Computed values

crystal, symmetry, system, method, result
Fe₂Co₃Pt₂Ni, Pmm2, -, r2SCAN, magnetic moment 1.6 μB per atom
La₂Rh₃Cd, R-3m, fixed La₂Rh₃Zn cell, PBEsol, density of states within about 0.2 eV of the Fermi energy 0.532 states/eV per atom; G_VRH 50.25 GPa; Hill Young's modulus EH 136.5 GPa; second-order elastic constant C11 220.1 GPa; second-order elastic constant C12 90.39 GPa; second-order elastic constant C13 145.5 GPa